Computed values

Calculations on the ScYN2(100) surface [P4/nmm] (5.0 Å thick film) with PET-MAD-S 1.6+D3(BJ) (machine-learned potential) yield a surface energy per unit area of 3.07 J m⁻².

With DFT (PBEsol), we obtain for the CdTe(110) surface (9.2 Å thick film) a calculated minimum direct band gap of 1.438 eV. As measured, bulk CdTe (F-43m) has a band gap of 1.4 eV (298 K, direct).

Calculations on the (11-20) surface of KNO3 [R3m] (8.3 Å film) with r2SCAN meta-GGA yield a surface energy per unit area of 0.22 J m⁻².

With HSE06 hybrid DFT, we obtain for a neutral hydrogen interstitial in Zn6S3SeTe2 [Pmm2] (supercell of 24 atoms) (remark: doubtful) a total spin magnetic moment of the cell of 0.500 Bohr magnetons and a maximum spin magnetic moment on a single atom of 0.109 Bohr magnetons.

Calculations on GaB3P4 [P-43m] with DFT-LDA yield a K_0 of 143 GPa.

With SCAN, we obtain for Si5C [Imm2] an electronic DOS in a window of about ±0.4 eV centered on the Fermi energy of 0.060 states/eV per atom.

Calculations on the NiRhAs(100) surface [P4/nmm] (12.4 Å thick film) with optB86b-vdW yield a work function Φ of 5.04 eV.

With PBE+D4, we obtain for a two-dimensional (2D) nanosheet of γ-InSe [R3m] (1L) a cleaving energy of 0.31 J m⁻².

With DFT (PBEsol), we obtain for the cubic GaN(110) surface (9.5 Å thick film) a surface energy per unit area of 1.94 J m⁻².

With LAK, we obtain for the rock-salt AlN(110) surface (21.5 Å thick film) an ionization potential of 4.70 eV. In experiments on AlN (P63mc), the ionisation energy is 9.5 eV (air-exposed epitaxial film, unchanged after sputter and anneal, synchrotron ARUPS).

Calculations on a two-dimensional (2D) nanosheet of 3R-MoSSe [R3m] (3-layer) with PBE+D3(BJ) yield a direction-averaged hole mass m_h (harmonic mean) of 0.951 m0.

Calculations on M'-LuTaO4 [P2/c] with r2SCAN meta-GGA yield an enthalpy of formation of -3.53 eV/atom.

With r2SCAN meta-GGA, we obtain for SnC2Si2 [Cm] a density of 4.590 g/cm^3, a mean NN distance of 1.932 angstrom, an a of 20.25 angstrom, a b-axis lattice constant of 2.904 angstrom, a c lattice constant of 4.937 angstrom and a cell angle beta (conventional cell) of 97.55 °.

With DFT (PBEsol), we obtain for TaZrSi4 [F222] an a of 4.925 angstrom, a b-axis lattice constant of 8.433 angstrom, a c lattice constant of 8.771 angstrom, a density of 7.011 g/cm^3, a mean NN distance of 2.590 angstrom and a separation of the closest pair of atoms of 2.565 angstrom.

With PET-MAD-S 1.6+D3(BJ) (machine-learned potential), we obtain for GaB2N2As [Cm] an enthalpy of formation of -0.27 eV/atom.

Calculations on Hg2Cd3Se2Te3 [Cm] with DFT (PBEsol) yield an a of 7.789 angstrom, a b-axis lattice constant of 4.497 angstrom and a c lattice constant of 18.49 angstrom.